| compound | method | net magnetization [μB per atom] |
|---|---|---|
| beta-quartz SiO2 | r2SCAN | 0.00 |